Computed values

Q: What does SevenNet-0 (machine-learned potential) give for Li2TaPO6 in R3?
A: The C44 is 127.7 GPa, the ν_VRH is 0.237, the isotropic aggregate VP is 7.385 km/s, the vt (polycrystal) is 4.333 km/s and the ΘD (elastic) is 685.5 K.

Q: What does PET-OMat-S (machine-learned potential) give for CaSnO2 in P4mm?
A: The C44 is 1.14 GPa.